{"compound": "SiC (polytype 4H, dopant Al, dopant concentration 10^20/cm³, growth temp. 2100 °C, anion share 1)", "method": "HSE06 defect energies in mass action", "log10 of the free hole concentration p in cm⁻³": 18.92, "chemical-potential supersaturation [eV]": -0.172}
{"compound": "WS2:Ta ([Ta] = 10^19 cm⁻³, growth temperature 900 °C, anion share 0)", "method": "Our DFT code (r²SCAN)", "log10 of the free hole concentration p in cm⁻³": 18.40, "chemical-potential supersaturation [eV]": -0.929}
{"compound": "SnS:Na ([Na] = 10^20.1 cm⁻³, growth temperature 600 °C, anion share 0.9)", "method": "Our DFT code (r²SCAN)", "log10 of the free hole concentration p in cm⁻³": 20.30, "acceptor depth [eV]": 0.00141, "chemical-potential supersaturation [eV]": -0.215}
{"compound": "MoTe2:Nb ([Nb] = 10^19.7 cm⁻³, growth temperature 800 °C, anion share 1)", "method": "HSE06 defect energies with mass action", "log10 of the free hole concentration p in cm⁻³": 19.12, "chemical-potential supersaturation [eV]": -0.291}
{"compound": "GaP:Zn ([Zn] = 10^16.9 cm⁻³, growth temperature 650 °C, anion share 0.5)", "method": "VASP (PBEsol with hybrid band edges)", "log10 of the free hole concentration p in cm⁻³": 16.88, "log₁₀ of the charge carried by compensating defects in e per cm³": 12.84, "chemical-potential supersaturation [eV]": -0.661}
{"compound": "WSe2:Ta ([Ta] = 10^19.3 cm⁻³, growth temperature 1000 °C, anion share 0.5)", "method": "VASP (PBEsol with hybrid band edges)", "log10 of the free hole concentration p in cm⁻³": 18.30, "acceptor depth [eV]": 0.158, "log₁₀ solid solubility (cm⁻³)": 20.76, "chemical-potential supersaturation [eV]": -0.844}
{"compound": "CuI:Zn ([Zn] = 10^16 cm⁻³, growth temperature 350 °C, anion share 0.69)", "method": "VASP (PBEsol with hybrid band edges)", "log10 of the free hole concentration p in cm⁻³": 19.05, "acceptor depth [eV]": 0.150}
{"compound": "GaSe:Cd ([Cd] = 10^15.3 cm⁻³, growth temperature 600 °C, anion share 0)", "method": "Our DFT code (r²SCAN)", "log10 of the free hole concentration p in cm⁻³": 15.24, "acceptor depth [eV]": 0.124, "log₁₀ of the charge carried by compensating defects in e per cm³": 14.24, "log₁₀ solid solubility (cm⁻³)": 17.29, "chemical-potential supersaturation [eV]": -0.523}
{"compound": "SnSe (Na doping 10^20/cm³, Pb doping 10^19.4/cm³, growth temp. 700°C, anion share 1)", "method": "HSE (33% exact exchange) defect energies in mass action", "log10 of the free hole concentration p in cm⁻³": 20.04, "log₁₀ of the charge carried by compensating defects in e per cm³": 17.03, "chemical-potential supersaturation [eV]": -0.0444}
{"compound": "GaAs, doped with 10^18.85 cm⁻³ Be, grown at 750 °C with anion share 0.52", "method": "VASP (PBEsol)", "log10 of the free hole concentration p in cm⁻³": 18.85, "log₁₀ of the charge carried by compensating defects in e per cm³": 13.4, "log₁₀ solid solubility (cm⁻³)": 20.66, "chemical-potential supersaturation [eV]": -0.811}
{"compound": "GaAs:Zn ([Zn] = 10^19.7 cm⁻³, growth temperature 650 °C, anion share 0.6)", "method": "VASP (PBEsol with hybrid band edges)", "log10 of the free hole concentration p in cm⁻³": 19.68, "log₁₀ of the charge carried by compensating defects in e per cm³": 17.87, "log₁₀ solid solubility (cm⁻³)": 19.74, "chemical-potential supersaturation [eV]": -0.0150}
{"compound": "gallium-doped germanium with a dopant concentration of 10^20.35 cm⁻³, grown at 900 °C under a hydrogen partial pressure of 10^−2.5 bar", "method": "Our DFT code (r²SCAN)", "log10 of the free hole concentration p in cm⁻³": 20.35, "acceptor depth [eV]": 0.00847}